DFT results

compound  system  functional  remark  result
reaction H2* → 2 H* on Al-terminated RuAl(100) precovered with 20.5 H per nm²  cell cross-section 1.07 nm^2  harmonic transition-state theory on rev-vdW-DF2  this method missed its lab check on clean surfaces' barriers  log10 of the forward rate constant in s⁻¹ (200 °C) -0.1; log10 of the forward rate constant in s⁻¹ (300 °C) 2.1; log10 of the forward rate constant in s⁻¹ (400 °C) 3.6; log10 of the backward rate constant in s⁻¹ (300 °C, per site at unit coverages) 4.5; log10 of the reaction probability per collision from the gas (300 °C, if the layer doesn't block it) -9.4
initially clean Ru(10-10) after adsorption of 13.1 F atoms per nm²  0.92 nm^2 surface supercell  r²SCAN+rVV10  r2SCAN+rVV10's magnetism here may be an artefact; this method missed its lab check on level shifts  work function 6.89 eV; change in work function from the unmodified surface 2.03 eV
2H-MoS2 (P63/mmc) with Br on 1% of the S sites (3.7×10²⁰ cm⁻³)  bulk layered crystal, periodic array of neutral dopants, at the undoped r2SCAN+rVV10 lattice, site symmetry m, no spin-orbit coupling  TASK on r²SCAN+rVV10 geometries  not checked against measurements; another form is close in energy, and other methods may prefer it  computed mean energy of the second-lowest majority-spin impurity band in the gap (above the valence band edge) 1.16 eV; computed bottom of the second-lowest majority-spin impurity band in the gap (above the valence band edge) 1.11 eV; computed top of the second-lowest majority-spin impurity band in the gap (above the valence band edge) 1.22 eV; filling of the second-lowest majority-spin impurity band in the gap 0.0 %; share on Br of the second-lowest majority-spin impurity band in the gap 5 %; share on Br's neighbors of the second-lowest majority-spin impurity band in the gap 46 %
a Si dangling bond (backed by two C and one O) with added H near the interface of SiO2 on 3C-SiC(001)  0.7 Å into the 3C-SiC from interface 1  HISS  one site in one model; shallow levels aren't counted; a lower structure may be missing  stable charge across the gap of 3C-SiC 0.00 e